Relaxed structures from a DFT study of W in place of Hf at the 180° domain wall on (100) in polar orthorhombic (Pca21) HfO2

They can include metastable forms and reference structures, such as a clean host or a free molecule. Learned potentials proposed many of the starting structures, and made any amorphous part.

The defect with the wall at one place (Hf63O128W, charge +2), relaxed in r2SCAN+rVV10:
192
Lattice="5.0433 5.0175 0 -5.0433 5.0175 0 -0.0796 -0.0986 41.7542" pbc="T T T"
Hf -4.94 4.927 0.164
Hf 0.103 4.927 0.164
O -2.788 5.777 0.608
O 2.255 5.777 0.608
O -1.233 3.403 1.253
O -1.233 8.421 1.254
O 1.287 3.591 1.361
O 1.287 8.609 1.362
O -0.466 0.784 1.946
O -0.466 5.802 1.946
Hf -2.394 4.884 2.425
Hf 2.649 4.884 2.425
Hf 0.079 2.561 2.765
Hf 0.079 7.579 2.765
O -3.073 6.617 3.249
O 1.97 6.617 3.249
O -1.158 3.935 3.851
O 3.885 3.935 3.852
O -3.684 3.922 3.984
O 1.359 3.922 3.983
O -0.58 1.58 4.535
O -0.58 6.598 4.535
Hf -2.423 2.553 5.022
Hf -2.423 7.571 5.022
Hf 0.1 4.882 5.369
Hf 0.1 9.9 5.37
O -3.104 5.865 5.899
O 1.939 5.865 5.899
O -1.162 3.514 6.448
O -1.162 8.531 6.449
O 1.361 3.513 6.605
O 1.361 8.531 6.606
O -0.583 0.843 7.156
O -0.583 5.86 7.156
Hf -2.419 4.888 7.633
Hf 2.624 4.887 7.632
Hf 0.098 2.556 7.975
Hf 0.098 7.573 7.976
O -3.109 6.587 8.528
O 1.934 6.587 8.528
O -1.162 3.92 9.063
O 3.881 3.921 9.066
O -3.682 3.926 9.227
O 1.361 3.928 9.224
O -0.585 1.576 9.777
O -0.585 6.595 9.778
Hf -2.42 2.549 10.242
Hf -2.421 7.567 10.242
Hf -4.945 4.881 10.585
Hf 0.098 4.882 10.585
O -3.111 5.869 11.152
O 1.932 5.87 11.154
O -1.162 3.521 11.681
O -1.163 8.536 11.689
O 1.36 3.506 11.84
O 1.361 8.527 11.849
O -0.586 0.84 12.402
O -0.583 5.862 12.404
Hf -2.421 4.889 12.852
Hf 2.621 4.888 12.852
Hf 0.097 2.554 13.193
Hf 0.097 7.578 13.199
O -3.11 6.585 13.776
O 1.93 6.584 13.779
O -1.165 3.913 14.294
O 3.878 3.921 14.321
O 1.36 3.933 14.448
O -3.686 3.928 14.476
O -0.576 1.576 15.034
O -0.585 6.606 15.034
Hf -2.422 2.548 15.468
Hf -2.426 7.564 15.461
Hf -4.949 4.871 15.825
Hf 0.096 4.881 15.786
O -3.108 5.86 16.398
O 1.933 5.871 16.4
O -1.162 3.532 16.898
O 1.355 3.516 17.037
O -1.181 8.532 16.97
O 1.349 8.53 17.115
O -0.602 0.842 17.668
O -0.56 5.831 17.667
Hf -2.401 4.887 18.086
Hf 2.603 4.914 18.086
Hf 0.13 2.567 18.36
Hf 0.066 7.568 18.445
O -3.057 6.625 18.944
O 1.923 6.644 19
O -1.184 3.764 19.531
O 1.357 3.922 19.624
O 3.903 3.957 19.635
O -3.773 4.003 19.738
O -0.401 1.397 20.311
O -0.597 6.576 20.315
Hf -2.495 2.552 20.744
Hf -2.488 7.514 20.712
Hf 0.152 4.849 21.037
W 0.069 9.848 21.084
O 2.189 5.731 21.443
O -3.063 5.667 21.462
O -1.295 3.64 22.148
O -1.251 8.682 22.089
O 1.244 3.272 22.19
O 1.179 8.363 22.159
O -0.063 0.663 22.774
O 0.229 5.689 22.917
Hf 2.392 4.9 23.345
Hf -2.618 4.818 23.367
Hf -0.127 2.583 23.683
Hf -0.126 7.52 23.688
O -2.083 6.645 23.981
O 2.918 6.698 24.053
O -3.891 3.971 24.698
O 1.156 3.971 24.731
O -1.351 3.903 24.821
O 3.671 3.89 24.801
O 0.533 1.567 25.313
O 0.504 6.64 25.41
Hf 2.39 2.57 25.932
Hf -2.656 2.563 25.958
Hf -0.116 4.894 26.301
Hf 4.916 4.88 26.282
O -1.988 5.847 26.683
O 3.062 5.848 26.695
O 1.136 3.49 27.3
O 1.131 8.526 27.305
O -1.384 3.528 27.44
O -1.386 8.538 27.432
O 0.552 0.856 27.959
O 0.561 5.863 27.986
Hf -2.651 4.886 28.55
Hf 2.401 4.876 28.556
Hf -0.127 2.551 28.9
Hf -0.127 7.57 28.9
O -1.969 6.601 29.335
O 3.075 6.597 29.338
O -3.909 3.937 29.906
O 1.136 3.934 29.909
O -1.387 3.921 30.06
O 3.659 3.919 30.06
O 0.562 1.569 30.591
O 0.558 6.593 30.597
Hf -2.647 2.56 31.164
Hf 2.396 2.558 31.166
Hf -0.128 4.891 31.508
Hf 4.916 4.891 31.51
O -1.966 5.862 31.966
O 3.078 5.863 31.966
O 1.133 3.511 32.523
O 1.134 8.529 32.523
O -1.386 3.52 32.681
O -1.386 8.537 32.681
O 0.56 0.853 33.217
O 0.559 5.869 33.218
Hf -2.647 4.883 33.774
Hf 2.396 4.884 33.774
Hf -0.13 2.552 34.118
Hf -0.13 7.569 34.118
O -1.967 6.598 34.589
O 3.076 6.598 34.589
O -3.91 3.928 35.141
O 1.133 3.928 35.141
O -1.387 3.926 35.297
O 3.657 3.926 35.297
O 0.555 1.574 35.847
O 0.554 6.592 35.847
Hf -2.65 2.558 36.38
Hf 2.394 2.558 36.38
Hf -0.127 4.887 36.728
Hf 4.917 4.887 36.728
O -1.97 5.859 37.21
O 3.073 5.859 37.21
O 1.135 3.517 37.763
O 1.135 8.535 37.763
O -1.392 3.505 37.895
O -1.392 8.523 37.894
O 0.523 0.823 38.497
O 0.524 5.84 38.497
Hf -2.628 4.878 38.985
Hf 2.415 4.878 38.985
Hf -0.156 2.556 39.325
Hf -0.156 7.574 39.325
O -2.085 6.656 39.799
O 2.958 6.656 39.799
O -3.836 3.848 40.385
O 1.207 3.848 40.385
O -1.316 4.037 40.492
O 3.727 4.037 40.492
O 0.236 1.662 41.138
O 0.236 6.68 41.138
Hf -2.653 2.512 41.586
Hf 2.391 2.512 41.586

The defect with the wall at one place (Hf63O128W, charge +2), relaxed in r2SCAN+rVV10:
192
Lattice="5.0433 5.0175 0 -5.0433 5.0175 0 -0.0796 -0.0986 41.7542" pbc="T T T"
Hf -4.942 4.923 0.164
Hf 0.101 4.923 0.164
O -2.787 5.774 0.607
O 2.256 5.774 0.607
O -1.234 3.403 1.254
O -1.234 8.42 1.254
O 1.286 3.59 1.361
O 1.286 8.607 1.361
O -0.466 0.784 1.947
O -0.466 5.802 1.947
Hf -2.395 4.886 2.424
Hf 2.648 4.886 2.424
Hf 0.077 2.562 2.764
Hf 0.077 7.58 2.764
O -3.074 6.62 3.248
O 1.969 6.62 3.248
O -1.159 3.939 3.851
O 3.884 3.939 3.851
O -3.686 3.926 3.982
O 1.357 3.926 3.982
O -0.582 1.586 4.535
O -0.582 6.603 4.535
Hf -2.424 2.56 5.02
Hf -2.424 7.577 5.02
Hf 0.099 4.888 5.367
Hf 0.099 9.905 5.367
O -3.107 5.873 5.897
O 1.936 5.873 5.897
O -1.165 3.522 6.447
O -1.165 8.539 6.448
O 1.359 3.521 6.603
O 1.359 8.539 6.605
O -0.585 0.852 7.154
O -0.585 5.87 7.154
Hf -2.422 4.899 7.63
Hf 2.621 4.899 7.63
Hf 0.095 2.566 7.972
Hf 0.095 7.583 7.973
O -3.111 6.599 8.526
O 1.932 6.599 8.526
O -1.164 3.933 9.06
O 3.879 3.934 9.063
O -3.685 3.94 9.224
O 1.358 3.941 9.221
O -0.588 1.591 9.774
O -0.589 6.609 9.775
Hf -2.423 2.564 10.239
Hf -2.424 7.583 10.238
Hf -4.948 4.896 10.581
Hf 0.095 4.897 10.58
O -3.116 5.887 11.149
O 1.927 5.887 11.151
O -1.166 3.539 11.677
O -1.166 8.554 11.685
O 1.358 3.525 11.838
O 1.358 8.546 11.847
O -0.59 0.859 12.396
O -0.588 5.881 12.399
Hf -2.424 4.91 12.848
Hf 2.618 4.909 12.848
Hf 0.093 2.573 13.187
Hf 0.092 7.598 13.194
O -3.115 6.605 13.773
O 1.926 6.604 13.777
O -1.168 3.934 14.289
O 3.876 3.945 14.316
O 1.357 3.954 14.446
O -3.69 3.949 14.476
O -0.584 1.598 15.027
O -0.594 6.628 15.022
Hf -2.425 2.571 15.463
Hf -2.429 7.59 15.457
Hf -4.954 4.898 15.823
Hf 0.09 4.905 15.778
O -3.117 5.892 16.395
O 1.92 5.902 16.4
O -1.167 3.559 16.892
O 1.347 3.542 17.044
O -1.184 8.558 16.963
O 1.351 8.564 17.122
O -0.576 5.865 17.636
O -0.613 0.877 17.657
Hf -2.407 4.922 18.08
Hf 2.595 4.943 18.083
Hf 0.111 2.603 18.362
Hf 0.068 7.585 18.436
O -3.107 6.631 18.965
O 1.924 6.655 19.017
O -1.201 3.815 19.526
O 1.343 3.944 19.645
O 3.898 3.999 19.612
O -3.783 4.006 19.778
O -0.647 6.584 20.228
O -0.521 1.408 20.314
Hf -2.476 7.559 20.695
Hf -2.497 2.574 20.769
Hf 0.079 4.878 21.062
W 0.05 9.891 21.088
O -3.244 5.794 21.514
O 1.919 5.849 21.575
O -1.146 8.638 22.031
O -1.193 3.504 22.118
O 1.349 3.477 22.22
O 1.279 8.543 22.224
O -0.429 0.735 22.797
O -0.555 5.838 22.86
Hf -2.462 4.885 23.378
Hf 2.58 4.88 23.356
Hf 0.114 2.584 23.686
Hf 0.133 7.557 23.713
O -2.85 6.727 24.019
O 2.291 6.74 24.017
O 3.761 3.757 24.738
O -1.282 3.812 24.772
O -3.805 4.11 24.791
O 1.227 4.115 24.759
O 0.186 1.685 25.485
O 0.289 6.702 25.508
Hf 2.371 2.55 25.965
Hf -2.638 2.554 25.977
Hf -0.117 4.877 26.308
Hf -0.125 9.882 26.304
O -2.064 5.794 26.648
O 2.957 5.768 26.656
O 1.141 3.454 27.329
O 1.15 8.472 27.343
O -1.375 3.517 27.442
O -1.378 8.521 27.427
O 0.525 0.8 27.999
O 0.517 5.809 28.022
Hf -2.655 4.852 28.563
Hf 2.388 4.851 28.561
Hf -0.128 2.528 28.909
Hf -0.127 7.547 28.905
O -1.988 6.587 29.324
O 3.058 6.584 29.323
O -3.909 3.917 29.927
O 1.133 3.912 29.924
O -1.387 3.896 30.065
O 3.657 3.897 30.06
O 0.551 1.554 30.605
O 0.55 6.576 30.609
Hf -2.651 2.539 31.17
Hf 2.393 2.539 31.168
Hf -0.129 4.869 31.514
Hf -0.129 9.884 31.515
O -1.972 5.838 31.965
O 3.072 5.838 31.964
O 1.133 3.489 32.532
O 1.134 8.506 32.534
O -1.388 3.5 32.684
O -1.387 8.516 32.683
O 0.555 0.831 33.224
O 0.554 5.848 33.225
Hf -2.648 4.867 33.777
Hf 2.396 4.866 33.777
Hf -0.13 2.535 34.121
Hf -0.13 7.552 34.122
O -1.97 6.583 34.591
O 3.073 6.582 34.591
O -3.91 3.914 35.147
O 1.133 3.913 35.146
O -1.387 3.911 35.299
O 3.657 3.911 35.299
O 0.553 1.562 35.851
O 0.553 6.579 35.852
Hf -2.651 2.546 36.383
Hf 2.392 2.546 36.383
Hf -0.127 4.873 36.73
Hf 4.916 4.873 36.73
O -1.971 5.847 37.212
O 3.072 5.847 37.212
O 1.134 3.507 37.767
O 1.134 8.524 37.767
O -1.393 3.494 37.897
O -1.393 8.512 37.896
O 0.522 0.813 38.499
O 0.522 5.83 38.5
Hf -2.629 4.871 38.986
Hf 2.414 4.871 38.986
Hf -0.157 2.547 39.326
Hf -0.157 7.565 39.326
O -2.087 6.65 39.8
O 2.956 6.65 39.8
O -3.838 3.843 40.387
O 1.206 3.843 40.387
O -1.317 4.031 40.493
O 3.726 4.031 40.493
O 0.234 1.659 41.141
O 0.234 6.676 41.141
Hf -2.653 2.51 41.586
Hf 2.391 2.51 41.586

The defect with the wall at one place (Hf63O128W, charge +2), relaxed in r2SCAN+rVV10:
192
Lattice="5.0433 5.0175 0 -5.0433 5.0175 0 -0.0796 -0.0986 41.7542" pbc="T T T"
Hf -4.94 4.928 0.164
Hf 0.103 4.928 0.164
O -2.786 5.778 0.608
O 2.257 5.778 0.608
O -1.233 3.405 1.255
O -1.233 8.423 1.255
O 1.287 3.593 1.362
O 1.287 8.611 1.362
O -0.465 0.786 1.947
O -0.465 5.804 1.947
Hf -2.395 4.887 2.425
Hf 2.649 4.887 2.425
Hf 0.078 2.564 2.764
Hf 0.078 7.582 2.764
O -3.074 6.621 3.248
O 1.969 6.621 3.248
O -1.159 3.939 3.851
O 3.884 3.94 3.852
O -3.686 3.927 3.983
O 1.357 3.927 3.982
O -0.581 1.586 4.535
O -0.582 6.604 4.535
Hf -2.425 2.559 5.02
Hf -2.425 7.577 5.02
Hf 0.098 4.887 5.367
Hf 0.098 9.905 5.367
O -3.107 5.871 5.897
O 1.936 5.871 5.897
O -1.165 3.52 6.447
O -1.165 8.538 6.448
O 1.358 3.519 6.603
O 1.358 8.537 6.604
O -0.586 0.85 7.154
O -0.585 5.867 7.154
Hf -2.422 4.896 7.63
Hf 2.621 4.896 7.629
Hf 0.094 2.564 7.972
Hf 0.094 7.581 7.973
O -3.113 6.596 8.525
O 1.931 6.596 8.525
O -1.166 3.929 9.06
O 3.877 3.93 9.063
O -3.686 3.936 9.223
O 1.357 3.937 9.221
O -0.589 1.586 9.774
O -0.59 6.605 9.774
Hf -2.424 2.559 10.238
Hf -2.425 7.577 10.238
Hf -4.95 4.891 10.581
Hf 0.093 4.892 10.58
O -3.117 5.881 11.149
O 1.926 5.882 11.15
O -1.167 3.533 11.676
O -1.168 8.548 11.684
O 1.356 3.519 11.837
O 1.357 8.54 11.846
O -0.592 0.853 12.395
O -0.59 5.875 12.398
Hf -2.426 4.904 12.848
Hf 2.616 4.902 12.847
Hf 0.091 2.566 13.186
Hf 0.09 7.591 13.193
O -3.118 6.597 13.772
O 1.923 6.596 13.776
O -1.17 3.926 14.289
O 3.873 3.937 14.314
O 1.355 3.945 14.447
O -3.692 3.941 14.476
O -0.588 1.59 15.024
O -0.597 6.619 15.018
Hf -2.428 2.562 15.463
Hf -2.432 7.581 15.456
Hf -4.957 4.89 15.82
Hf 0.086 4.897 15.777
O -3.122 5.885 16.395
O 1.915 5.894 16.401
O -1.171 3.548 16.894
O 1.342 3.533 17.049
O -1.188 8.549 16.959
O 1.348 8.557 17.123
O -0.584 5.857 17.627
O -0.619 0.869 17.651
Hf -2.41 4.915 18.078
Hf 2.591 4.933 18.084
Hf 0.103 2.591 18.365
Hf 0.062 7.575 18.432
O -3.118 6.617 18.967
O 1.916 6.641 19.02
O -1.208 3.81 19.531
O 3.89 3.985 19.604
O 1.338 3.928 19.658
O -3.791 3.994 19.785
O -0.658 6.562 20.203
O -0.543 1.392 20.293
Hf -2.477 7.542 20.696
Hf -2.511 2.566 20.77
Hf 0.069 4.864 21.063
W 0.036 9.887 21.088
O -3.284 5.802 21.528
O 1.889 5.859 21.597
O -1.138 8.61 22.019
O -1.185 3.456 22.127
O 1.279 8.552 22.248
O 1.363 3.482 22.253
O -0.51 0.751 22.766
O -0.676 5.87 22.787
Hf -2.461 4.85 23.39
Hf 2.582 4.854 23.369
Hf 0.096 2.546 23.715
Hf 0.092 7.512 23.73
O -3.087 6.601 24.134
O 1.97 6.612 24.128
O -1.19 3.892 24.726
O 3.85 3.859 24.681
O -3.715 3.91 24.847
O 1.321 3.925 24.823
O -0.499 1.572 25.444
O -0.476 6.607 25.491
Hf -2.445 2.526 25.989
Hf -2.444 7.536 25.98
Hf -4.921 4.838 26.311
Hf 0.122 4.836 26.323
O -2.806 5.692 26.643
O 2.232 5.691 26.639
O 1.239 3.284 27.389
O -1.278 3.611 27.389
O 1.24 8.306 27.403
O -1.278 8.634 27.375
O 0.238 0.695 28.123
O 0.243 5.707 28.137
Hf -2.659 4.853 28.585
Hf 2.385 4.854 28.581
Hf -0.116 2.529 28.92
Hf -0.117 7.548 28.919
O -2.073 6.64 29.276
O 2.971 6.638 29.279
O -3.895 3.949 29.96
O 1.151 3.946 29.956
O -1.373 3.894 30.059
O 3.671 3.895 30.055
O 0.526 1.593 30.636
O 0.524 6.614 30.638
Hf -2.651 2.556 31.175
Hf 2.393 2.556 31.173
Hf -0.124 4.878 31.517
Hf -0.124 9.895 31.518
O -1.983 5.841 31.947
O 3.061 5.841 31.948
O 1.139 3.498 32.546
O 1.139 8.515 32.548
O -1.383 3.512 32.684
O -1.383 8.529 32.683
O 0.551 0.837 33.233
O 0.55 5.854 33.233
Hf -2.645 4.877 33.779
Hf 2.397 4.876 33.778
Hf -0.126 2.547 34.124
Hf -0.126 7.564 34.125
O -1.971 6.596 34.587
O 3.072 6.596 34.587
O -3.905 3.926 35.153
O 1.138 3.926 35.152
O -1.383 3.922 35.3
O 3.661 3.922 35.299
O 0.554 1.574 35.855
O 0.554 6.591 35.855
Hf -2.647 2.555 36.384
Hf 2.396 2.555 36.384
Hf -0.123 4.883 36.732
Hf 4.92 4.883 36.732
O -1.969 5.855 37.212
O 3.074 5.855 37.212
O 1.138 3.514 37.769
O 1.138 8.531 37.769
O -1.389 3.502 37.897
O -1.389 8.52 37.897
O 0.524 0.819 38.502
O 0.524 5.837 38.502
Hf -2.626 4.877 38.987
Hf 2.417 4.877 38.987
Hf -0.154 2.554 39.327
Hf -0.154 7.572 39.327
O -2.084 6.656 39.801
O 2.959 6.656 39.801
O -3.835 3.849 40.388
O 1.209 3.849 40.388
O -1.315 4.037 40.494
O 3.728 4.037 40.494
O 0.237 1.663 41.141
O 0.236 6.681 41.142
Hf -2.652 2.514 41.587
Hf 2.392 2.514 41.587

The defect with the wall at one place (Hf63O128W, charge +2), relaxed in r2SCAN+rVV10:
192
Lattice="5.0433 5.0175 0 -5.0433 5.0175 0 -0.0796 -0.0986 41.7542" pbc="T T T"
Hf -4.929 4.929 0.164
Hf 0.114 4.929 0.164
O -2.78 5.776 0.608
O 2.263 5.776 0.608
O -1.225 3.402 1.253
O -1.225 8.419 1.253
O 1.294 3.59 1.361
O 1.294 8.608 1.362
O -0.459 0.782 1.946
O -0.459 5.8 1.946
Hf -2.387 4.881 2.424
Hf 2.656 4.881 2.424
Hf 0.084 2.559 2.764
Hf 0.084 7.577 2.764
O -3.069 6.614 3.247
O 1.974 6.614 3.247
O -1.154 3.931 3.851
O 3.889 3.931 3.851
O -3.68 3.918 3.983
O 1.363 3.918 3.983
O -0.577 1.576 4.534
O -0.577 6.594 4.534
Hf -2.421 2.547 5.02
Hf -2.421 7.565 5.02
Hf 0.101 4.877 5.368
Hf 0.101 9.894 5.368
O -3.103 5.859 5.896
O 1.94 5.859 5.897
O -1.163 3.507 6.447
O -1.163 8.524 6.448
O 1.36 3.506 6.604
O 1.36 8.524 6.605
O -0.585 0.835 7.154
O -0.585 5.852 7.154
Hf -2.421 4.879 7.63
Hf 2.622 4.879 7.63
Hf 0.094 2.548 7.973
Hf 0.095 7.566 7.974
O -3.114 6.578 8.525
O 1.929 6.577 8.525
O -1.168 3.91 9.061
O 3.875 3.91 9.064
O -3.687 3.917 9.225
O 1.356 3.918 9.222
O -0.591 1.566 9.774
O -0.592 6.585 9.774
Hf -2.428 2.537 10.239
Hf -2.429 7.555 10.239
Hf 0.089 4.871 10.581
Hf 0.089 9.887 10.582
O -3.121 5.857 11.149
O 1.923 5.858 11.151
O -1.172 3.508 11.677
O -1.173 8.523 11.686
O 1.35 3.493 11.837
O 1.35 8.514 11.846
O -0.598 0.826 12.397
O -0.596 5.848 12.4
Hf -2.433 4.875 12.848
Hf 2.609 4.874 12.849
Hf 0.084 2.54 13.188
Hf 0.083 7.565 13.195
O -3.126 6.569 13.771
O 1.914 6.567 13.775
O -1.181 3.896 14.29
O 3.862 3.906 14.318
O 1.345 3.917 14.445
O -3.701 3.912 14.474
O -0.594 1.558 15.027
O -0.604 6.589 15.024
Hf -2.439 2.53 15.464
Hf -2.444 7.547 15.457
Hf 0.076 4.864 15.779
Hf 0.076 9.873 15.822
O -3.129 5.845 16.393
O 1.909 5.857 16.399
O -1.182 3.514 16.892
O 1.331 3.495 17.036
O -1.201 8.512 16.967
O 1.333 8.512 17.116
O -0.588 5.816 17.644
O -0.628 0.827 17.657
Hf -2.424 4.87 18.08
Hf 2.579 4.893 18.079
Hf 0.097 2.551 18.36
Hf 0.043 7.54 18.438
O -3.11 6.591 18.952
O 1.899 6.605 19.016
O -1.216 3.752 19.527
O 1.337 3.906 19.628
O 3.883 3.948 19.631
O -3.787 3.985 19.747
O -0.647 6.553 20.248
O -0.473 1.366 20.304
Hf -2.519 7.505 20.696
Hf -2.551 2.532 20.758
Hf 0.072 4.82 21.041
W 0.042 9.831 21.084
O -3.151 5.694 21.51
O 1.98 5.775 21.573
O -1.302 3.514 22.114
O -1.264 8.642 22.055
O 1.241 3.324 22.202
O 1.161 8.395 22.186
O -0.266 0.657 22.758
O -0.348 5.701 22.846
Hf -2.46 4.874 23.354
Hf 2.542 4.868 23.357
Hf -0.085 2.579 23.685
Hf -0.13 7.542 23.695
O -2.228 6.751 24.038
O 2.891 6.698 24.074
O -3.807 4.043 24.699
O 1.215 4.049 24.711
O -1.281 3.886 24.826
O 3.755 3.885 24.816
O 0.5 1.627 25.36
O 0.511 6.652 25.369
Hf -2.622 2.582 25.947
Hf 2.406 2.582 25.955
Hf -0.075 4.907 26.304
Hf -0.073 9.918 26.291
O -1.956 5.86 26.682
O 3.087 5.857 26.698
O 1.16 3.514 27.31
O 1.164 8.531 27.309
O -1.352 3.546 27.44
O -1.352 8.558 27.435
O 0.597 0.872 27.97
O 0.594 5.889 27.978
Hf -2.615 4.896 28.555
Hf 2.434 4.897 28.555
Hf -0.098 2.568 28.904
Hf -0.097 7.589 28.902
O -1.937 6.615 29.336
O 3.107 6.614 29.342
O -3.878 3.953 29.91
O 1.165 3.951 29.909
O -1.357 3.934 30.064
O 3.688 3.935 30.062
O 0.59 1.585 30.596
O 0.588 6.605 30.597
Hf -2.619 2.573 31.168
Hf 2.424 2.573 31.166
Hf -0.1 4.905 31.51
Hf 4.943 4.905 31.512
O -1.94 5.875 31.968
O 3.104 5.875 31.969
O 1.159 3.523 32.524
O 1.159 8.541 32.525
O -1.361 3.533 32.683
O -1.361 8.55 32.682
O 0.585 0.864 33.221
O 0.585 5.881 33.22
Hf -2.623 4.894 33.776
Hf 2.42 4.893 33.776
Hf -0.108 2.563 34.119
Hf -0.108 7.58 34.119
O -1.945 6.608 34.591
O 3.098 6.607 34.591
O -3.889 3.937 35.142
O 1.155 3.937 35.142
O -1.366 3.935 35.299
O 3.677 3.935 35.298
O 0.574 1.583 35.849
O 0.574 6.6 35.849
Hf -2.63 2.565 36.382
Hf 2.413 2.565 36.382
Hf -0.108 4.895 36.729
Hf 4.935 4.895 36.729
O -1.953 5.865 37.212
O 3.09 5.865 37.212
O 1.151 3.523 37.764
O 1.151 8.541 37.764
O -1.375 3.511 37.895
O -1.375 8.529 37.895
O 0.54 0.828 38.499
O 0.54 5.846 38.499
Hf -2.613 4.882 38.986
Hf 2.43 4.882 38.986
Hf -0.142 2.56 39.325
Hf -0.142 7.578 39.325
O -2.071 6.66 39.8
O 2.972 6.66 39.8
O -3.823 3.851 40.385
O 1.22 3.851 40.385
O -1.304 4.04 40.493
O 3.74 4.04 40.493
O 0.249 1.665 41.139
O 0.249 6.683 41.139
Hf -2.643 2.512 41.586
Hf 2.4 2.512 41.586
